{"formula": "Zr_Nb at the 180° (11-20) DW in R3c-LiNbO3", "case": "the Y wall, charge -1, defect at (0, 0, 0) of the non-polar parent's rhombohedral cell, one defect per 82 Å² of wall", "xc": "LDA on r²SCAN+rVV10 geometries", "remark": "not checked against measurements; uncorrected for its images' field, which can attract the wall", "activation energy for the domain wall to step through the defect (easier direction) [eV]": 0.119, "Ea for the wall step through the defect, harder direction [eV]": 0.119, "overall activation energy for the domain wall to cross the defect, easier direction [eV]": 0.187, "maximum cumulative energy rise as the domain wall passes the defect, harder direction [eV]": 0.190}
{"formula": "*SiHCl3 → *SiCl3 + *H over Mo(111)", "xc": "RPBE//rev-vdW-DF2", "remark": "it probably has a faster way to split; the saddle is mainly another motion than the bond's breaking; further bonds break past the saddle; the reactant is unbound in this method, so this means little", "barrier height from the adsorbed reactant to the transition state [eV]": 0.05}
{"formula": "bare Cu2O(111) surface", "case": "ordered monolayer of the amine C8H19N (R-NH2 → RNH2*, R = octyl), 3.23 molecules per nm², 1 per cell", "xc": "BEEF-vdW on rev-vdW-DF2 geometries", "remark": "not checked against measurements; a non-stoichiometric surface may be more stable; includes a rearrangement of the surface", "monolayer formation energy per molecule from the uncoated substrate and the vapor (negative values favorable) [eV]": -1.90}
{"formula": "Ti in place of one Nb atom 0.7 Å below the Si-terminated NbSi2(10-12) surface", "xc": "rev-vdW-DF2", "remark": "this method missed its lab check on pure metals", "substitution energy of Ti for Nb relative to bulk Ti and bulk Nb [eV]": -0.09, "energy of segregation from the corresponding site 4.1 Å deep to this site (negative if favorable) [eV]": -0.13}
{"formula": "diamond cubic Si", "case": "Ga–N complex (GaSi–NSi), charge 0, C3v symmetry, local vibrational mode: the only one, 2-fold degenerate", "xc": "PBEsol at r²SCAN's lattice", "harmonic wavenumber for a supercell of 64 lattice sites with single-k-point sampling [1/cm]": 558}
{"formula": "the aqueous cleavage of the Si-H bond of Si(OH)2F-H by OH⁻", "case": "3 further explicit waters, etchant at 1 mol/L, associative path", "xc": "PBE0-D3(BJ)/SMD//B3LYP-D4", "remark": "this method missed its lab check; the change with temperature is unreliable", "log10(k_Eyring/s⁻¹) per bond at 80 °C with 1 mol/L etchant": 5.9}
{"formula": "antipolar o-ZrO2 (Pbca) with 6.25% Al cation substitution compensated by 1.56% vacancies on the O sublattice", "case": "clamped to the polar phase's (111) plane at 0% biaxial strain, in its own lowest orientation, one quasi-random Zr30Al2O63 cell", "xc": "r²SCAN+rVV10", "remark": "not checked against measurements", "total energy difference with respect to the Pca2_1 ferroelectric film [meV per formula unit]": 10.4}
{"formula": "the Σ3 (552)/(112)[1-10] asymmetric tilt grain boundary in bcc Fe", "xc": "RPBE", "remark": "the same calculation in r2SCAN missed its lab check", "σGB (grain boundary energy) [J m⁻²]": 1.502}
{"formula": "epitaxial Pd strained to the in-plane lattice of Pt(110)", "xc": "RPBE", "remark": "the same calculation in r2SCAN+rVV10 missed its lab check on wetting", "Eb per atom at 1 ML vs. free atoms (positive = bound) [eV]": 3.37, "E_buried − E_overlayer per film atom, for the first monolayer under the top substrate layer [eV]": 0.24}
{"formula": "amorphous Si2N2O functionalized with NH2 at 1.7/nm², OH at 3.4/nm² and NH at 3.4/nm²", "case": "reaction O-H* + HfCl4 → O-HfCl3* + HCl at a full inhibitor layer of (dimethylamino)trimethylsilane (bound by SiMe3(NMe2) + H* → SiC3H9* + C2H7N; 2.5 per nm²), 1.18 nm² cell", "xc": "ωB97M-V//r²SCAN+rVV10", "remark": "not checked against measurements; from a constrained structure, not a true saddle; its edge-sharing tetrahedra may be unusually reactive; one patch of a glass that a learned potential made; the slab has a lower form", "energy of the transition state with respect to the separated reactants [eV]": 1.47, "barrier height measured from the adsorbed state [eV]": 2.26, "transition-state energy difference between the inhibited and uninhibited surfaces (inhibited − uninhibited, each at its best site) [eV]": 2.38}
{"formula": "gas-phase ion-pair formation e⁻ + Mo(EtCp)(CO) → Mo(CO)⁺ + EtCp⁻ + e⁻", "xc": "r²SCAN-D4//ωB97X-D3(BJ)", "remark": "not checked against measurements", "thermodynamic threshold (T = 0 K) [eV]": 8.89}
{"formula": "2H-WS2", "case": "Cl–N complex (ClS–NS), 2H polytype, at the measured lattice, charge 0, C3v symmetry, local vibrational mode: the highest of 3, 2-fold degenerate", "xc": "RPBE", "harmonic wavenumber [1/cm]": 614}